- SnHgCu2Se4 (Pmn21): r2SCAN+rVV10 single-axis rms displacement u_rms (Cu, 298 K) 0.144 Å, single-axis rms displacement u_rms (Hg, 298 K) 0.160 Å, single-axis rms displacement u_rms (Sn, 298 K) 0.110 Å, single-axis rms displacement u_rms (Se, 298 K) 0.118 Å
- KN3H8 (C2221): r2SCAN+rVV10 single-axis rms displacement u_rms (K, 298 K) 0.157 Å, single-axis rms displacement u_rms (N, 298 K) 0.175 Å, single-axis rms displacement u_rms (H, 298 K) 0.247 Å
- BeZnS2 (Pna21): DFT (r2SCAN) single-axis rms displacement u_rms (Zn, 298 K) 0.092 Å, single-axis rms displacement u_rms (Be, 298 K) 0.090 Å, single-axis rms displacement u_rms (S, 298 K) 0.078 Å
- Cr3Ag2SbS8 (R-3m): DFT (r2SCAN) single-axis rms displacement u_rms (Ag, 298 K) 0.116 Å, single-axis rms displacement u_rms (Cr, 298 K) 0.080 Å, single-axis rms displacement u_rms (Sb, 298 K) 0.083 Å, single-axis rms displacement u_rms (S, 298 K) 0.086 Å
- AgYBaO3 (P21/m): DFT (r2SCAN) single-axis rms displacement u_rms (Ag, 298 K) 0.121 Å, single-axis rms displacement u_rms (Ba, 298 K) 0.118 Å, single-axis rms displacement u_rms (Y, 298 K) 0.085 Å, single-axis rms displacement u_rms (O, 298 K) 0.101 Å
- Sc2Pd2O7 (Fd-3m): DFT (r2SCAN) single-axis rms displacement u_rms (Pd, 298 K) 0.046 Å, single-axis rms displacement u_rms (Sc, 298 K) 0.072 Å, single-axis rms displacement u_rms (O, 298 K) 0.068 Å
- Ni2HfSi2 (I4/mmm): DFT (r2SCAN) single-axis rms displacement u_rms (Hf, 298 K) 0.068 Å, single-axis rms displacement u_rms (Ni, 298 K) 0.070 Å, single-axis rms displacement u_rms (Si, 298 K) 0.067 Å
- FeNi2Se4 (C2/m): DFT (r2SCAN) single-axis rms displacement u_rms (Ni, 298 K) 0.090 Å, single-axis rms displacement u_rms (Fe, 298 K) 0.107 Å, single-axis rms displacement u_rms (Se, 298 K) 0.092 Å
- orthorhombic perovskite OsNaO3: DFT (r2SCAN) single-axis rms displacement u_rms (Na, 298 K) 0.100 Å, single-axis rms displacement u_rms (Os, 298 K) 0.047 Å, single-axis rms displacement u_rms (O, 298 K) 0.077 Å
- V2ZrCaO8 (I-4m2): DFT (r2SCAN) single-axis rms displacement u_rms (Ca, 298 K) 0.075 Å, single-axis rms displacement u_rms (Zr, 298 K) 0.068 Å, single-axis rms displacement u_rms (V, 298 K) 0.067 Å, single-axis rms displacement u_rms (O, 298 K) 0.096 Å
- NbSrO3 (Pnma): DFT (r2SCAN) single-axis rms displacement u_rms (Sr, 298 K) 0.093 Å, single-axis rms displacement u_rms (Nb, 298 K) 0.052 Å, single-axis rms displacement u_rms (O, 298 K) 0.087 Å
- BaLa2ZnO5 (I4/mcm): DFT (r2SCAN) single-axis rms displacement u_rms (Ba, 298 K) 0.091 Å, single-axis rms displacement u_rms (La, 298 K) 0.071 Å, single-axis rms displacement u_rms (Zn, 298 K) 0.074 Å, single-axis rms displacement u_rms (O, 298 K) 0.101 Å
- YAg3P2S8 (C2/c): DFT (r2SCAN) single-axis rms displacement u_rms (Ag, 298 K) 0.160 Å, single-axis rms displacement u_rms (Y, 298 K) 0.114 Å, single-axis rms displacement u_rms (P, 298 K) 0.110 Å, single-axis rms displacement u_rms (S, 298 K) 0.128 Å
- LaY3V4O16 (C222): DFT (r2SCAN) single-axis rms displacement u_rms (La, 298 K) 0.070 Å, single-axis rms displacement u_rms (Y, 298 K) 0.071 Å, single-axis rms displacement u_rms (V, 298 K) 0.068 Å, single-axis rms displacement u_rms (O, 298 K) 0.098 Å
- ZrMnS3 (P21/m): DFT (r2SCAN) single-axis rms displacement u_rms (Mn, 298 K) 0.099 Å, single-axis rms displacement u_rms (Zr, 298 K) 0.071 Å, single-axis rms displacement u_rms (S, 298 K) 0.082 Å
- Ni3Li2AsO8 (R-3): r2SCAN+U single-axis rms displacement u_rms (Li, 298 K) 0.098 Å, single-axis rms displacement u_rms (Ni, 298 K) 0.058 Å, single-axis rms displacement u_rms (As, 298 K) 0.056 Å, single-axis rms displacement u_rms (O, 298 K) 0.069 Å